Simulation summary

When gaseous GeEt3 (name: triethylgermanium) is calculated with ωB97M-V//ωB97X-D3(BJ), the Ge 4p contribution to the orbital from which the electron is removed in vertical ionisation is 66 %, the C 2p contribution to the orbital from which the electron is removed in vertical ionisation is 13 %, the Ge 4s contribution to the orbital from which the electron is removed in vertical ionisation is 10 %, the H 1s contribution to the orbital from which the electron is removed in vertical ionisation is 8 % and the √⟨r²⟩ of the orbital emptied upon vertical ionization is 1.8 Å. We ran ωB97M-V//ωB97X-D3(BJ) on gaseous GeH2Ph (name: dihydrido(phenyl)germanium) and found that its Ge 4p contribution to the orbital from which the electron is removed in vertical ionisation is 64 %, its C 2p contribution to the orbital from which the electron is removed in vertical ionisation is 18 %, its Ge 4s contribution to the orbital from which the electron is removed in vertical ionisation is 8 %, its H 1s contribution to the orbital from which the electron is removed in vertical ionisation is 6 % and its √⟨r²⟩ of the orbital emptied upon vertical ionization is 2.1 Å. We ran ωB97M-V//ωB97X-D3(BJ) on gaseous GeH2(SiH3) (name: dihydrido(silyl)germanium) and found that its Ge 4p contribution to the orbital from which the electron is removed in vertical ionisation is 78 %, its H 1s contribution to the orbital from which the electron is removed in vertical ionisation is 8 %, its Ge 4s contribution to the orbital from which the electron is removed in vertical ionisation is 6 %, its fraction of the vertically ionized orbital outside the occupied free-atom shells is 4 % and its √⟨r²⟩ of the orbital emptied upon vertical ionization is 1.8 Å. When gaseous GeH2(NMe2) (name: (dimethylamido)dihydridogermanium) is calculated with ωB97M-V//ωB97X-D3(BJ), the Ge 4p contribution to the orbital from which the electron is removed in vertical ionisation is 45 %, the N 2p contribution to the orbital from which the electron is removed in vertical ionisation is 28 %, the H 1s contribution to the orbital from which the electron is removed in vertical ionisation is 14 %, the Ge 4s contribution to the orbital from which the electron is removed in vertical ionisation is 10 % and the √⟨r²⟩ of the orbital emptied upon vertical ionization is 1.9 Å. When gaseous GeI (name: iodogermylidyne radical) is calculated with ωB97M-V//ωB97X-D3(BJ), the Ge 4p contribution to the orbital from which the electron is removed in vertical ionisation is 83 %, the I 5p contribution to the orbital from which the electron is removed in vertical ionisation is 13 % and the √⟨r²⟩ of the orbital emptied upon vertical ionization is 1.9 Å. We ran ωB97M-V//ωB97X-D3(BJ) on gaseous GeCl(NH2)2 (name: diamidochlorogermanium) and found that its Ge 4p contribution to the orbital from which the electron is removed in vertical ionisation is 31 %, its N 2p contribution to the orbital from which the electron is removed in vertical ionisation is 25 %, its Ge 4s contribution to the orbital from which the electron is removed in vertical ionisation is 22 %, its Cl 3p contribution to the orbital from which the electron is removed in vertical ionisation is 14 % and its √⟨r²⟩ of the orbital emptied upon vertical ionization is 1.9 Å.